| crystal | space group | theory | remark | result |
|---|---|---|---|---|
| HfFe6Zn6 | Immm | r2SCAN | - | average QTAIM atomic volume of Hf 15.2 Å3; average QTAIM atomic volume of Fe 12.9 Å3; average QTAIM atomic volume of Zn 13.9 Å3 |
| BaCaNiF6 | P-31c | r²SCAN+U | - | average nickel spin moment with its induced spin polarisation included 2 μB |
| TaSi | Immm | r2SCAN | metallic, and in good metals electrons carry most of the heat | carrier thermal conductivity LσT at 300 K calculated with PBEsol 25 W m⁻¹ K⁻¹; K/μ 1.68; longitudinal acoustic velocity 5.67 km/s; sound velocity vT (shear mode) 3.27 km/s; average acoustic velocity 3.63 km/s; TD 425 K; minimum lattice contribution to the thermal conductivity 1.1 W m⁻¹ K⁻¹ |
| Co3OF5 | P-1, #2 | r²SCAN+U | - | distance to the convex hull 49 meV atom⁻¹; density 4.71 g cm⁻³ |
| FrCeS2 | P63/mmc, #194 | r²SCAN+rVV10 | - | electron effective mass for density of states calculations 0.96 m_0; conduction-band effective DOS at 300 K 2.4e+19 cm^-3; energy offset of the next same-spin conduction band 0.13 eV; energy separation to the opposite-spin conduction band minimum 0.13 eV; hole mass 38 m_0; valence-band density-of-states effective mass 20 m_0 |
| W2O2(PO4)(P2O7) | P-1, #2 | r²SCAN+U | - | mean atomic volume 14.5 Å^3/atom |
| LaRhGe2Si | I4mm, #107 | r2SCAN | - | ρλ along the worst axis 18.8 ×10⁻¹⁶ Ω m² |
| Ca2RhAg | Fm-3m, #225 | r2SCAN | - | shortest Ca–Ag bond length 3.05 angstrom; shortest Ca–Rh bond length 3.05 angstrom |
| CaPt2GeSi | P4/nmm, #129 | r2SCAN | - | volume-normalised absorption cross-section of a small spherical particle in water over 400–700 nm 28 μm²/μm³; volume-normalised absorption cross-section of a small spherical particle in water over 700–1350 nm 5.0 μm²/μm³ |
| Zr4AgZn3 | P4/mmm, #123 | r2SCAN | - | interband ε2 at 0.5 eV 40; interband ε2 at 0.75 eV 41; interband ε2 at 1 eV 31; interband ε2 at 1.25 eV 25; interband ε2 at 1.5 eV 23; interband ε2 at 2 eV 23 |
| Cs2NbI5Br | I4mm, #107 | HSE06 | - | calculated Eg^dir 1.33 eV |
| V4Ru5Cu | P4/mmm | r2SCAN | - | ωp 3.68 eV; Fermi velocity vF (rms) 3.35 ×10⁵ m/s; ρ·λ 13.9 ×10⁻¹⁶ Ω m²; lowest plasma frequency ωp 2.27 eV; maximum plasma frequency 4.21 eV; ρλ product along the best axis 10.3 ×10⁻¹⁶ Ω m² |
| Ba3NiGe2O8 | P-3m1, #164 | r²SCAN+U | - | Ge quadrupolar coupling magnitude 34.6 MHz; highest ν_NQR(Ge) 5.77 MHz |
| Sr2CaV2O8 | R-3m, #166 | r2SCAN | - | mh* (ab plane) 2.2 m_0; m*h,∥c 5.5 m_0 |
| C18H12N2O4Zn | P-1, #2 | r²SCAN+rVV10 | - | electron mass 13° off the a-axis 6.1 m_0; electron effective mass at 2° from the c axis 30 m_0 |
| Cs2CO3 | P63/mmc, #194 | r2SCAN | - | electron effective mass for density of states calculations 0.53 m_0; conduction-band effective DOS at 300 K 9.7e+18 cm^-3; splitting between the lowest and second-lowest conduction bands 1.27 eV; hole mass 12 m_0; valence-band density-of-states effective mass 12 m_0; 300 K effective density of valence-band states NV 9.8e+20 cm^-3 |
| K2MgPu2Se6 | C2/m, #12 | r²SCAN+rVV10 shifted to the HSE06 gap | - | refractive index at 589 nm at 4° to the c axis 2.31; refractive index n along [010] at λ = 589 nm 2.71; refractive index at 589 nm for light polarized almost perpendicular to the bc plane 2.78 |
| La6Au2S | P21/c | r2SCAN | - | ⟨q_Bader⟩(La) 0.95 e; ⟨q_Bader⟩(Au) -2.09 e; ⟨q_Bader⟩(S) -1.53 e |
| LaMnAl11 | C2/m, #12 | r2SCAN | - | formation energy from the elements -0.21 eV/atom |
| GdSi2 | P6/mmm | r2SCAN | - | ⟨q_Bader⟩(Gd) 1.46 e; ⟨q_Bader⟩(Si) -0.73 e |
| MgFeCrO4 | Imma, #74 | r2SCAN | - | Curie–Weiss temperature -217 K |
| WCrMn | Imma | r2SCAN | - | ωp 2.65 eV; Fermi velocity vF (rms) 1.87 ×10⁵ m/s; ρ·λ 14.2 ×10⁻¹⁶ Ω m²; lowest plasma frequency ωp 2.49 eV; maximum plasma frequency 2.73 eV; ρλ product along the best axis 13.7 ×10⁻¹⁶ Ω m² |
| Bi2O(PO4) | C2/c, #15 | r2SCAN | - | CBM effective mass 1.20 m_0 |
| SrSn4Se6 | P1, #1 | HSE06 | - | calculated Eg^dir 1.60 eV; calculated band gap with SOC 1.35 eV; calculated lowest direct bandgap including spin-orbit interaction 1.56 eV |